Computed values

Q: What does r2SCAN with HSE06 band edges give for an In vacancy ($\mathrm{V_{In}}$) in orthorhombic Ra$_{2}$In$_{2}$O$_{5}$ [Ima2] (site 4b, x/a = 0.25, y/b = 0.56, z/c = 0.02) (remark: further charges may be stable)?
A: The transition level ε(2+/1+) measured from the VBM is 0.24 eV, the transition level ε(2+/1+) measured down from the CBM is 1.65 eV, the transition level ε(1+/0) measured from the VBM is 0.49 eV, the transition level ε(1+/0) measured down from the CBM is 1.40 eV, the transition level ε(0/1−) measured from the VBM is 1.22 eV and the transition level ε(0/1−) measured down from the CBM is 0.67 eV.

Q: What does r2SCAN give for cubic ZrRhBi(111) [F$\bar{4}$3m] (Zr-terminated, with Rh beneath)?
A: The work function Φ is 3.43 eV.

Task: estimate the r2SCAN+U result for tetragonal K$_{2}$MnV$_{2}$O$_{7}$(001) [P$\bar{4}$2$_{1}$m] (terminated by 2 K, with 2 O beneath, from the bulk band edges).
Answer: electron affinity χ 1.08 eV

Task: estimate the r2SCAN with HSE06 band edges result for a Ca vacancy ($\mathrm{V_{Ca}}$) in orthorhombic dicalcium stannate [Pbam] (remark: further charges may be stable).
Answer: E$_{ZPL}$ (electron capture, initial charge -1) 2.85 eV, relaxation energy for electron capture in charge state -1 1.15 eV, average phonon energy ⟨ħω⟩ for electron trapping at a defect of charge -1 52 meV, Huang–Rhys factor (lower bound) for electron capture in the -1 charge state 22.1, classical barrier for nonradiative electron capture in the -1 charge state 0.63 eV and PL band maximum ħω_max for radiative capture of a CBM electron in charge state -1 1.71 eV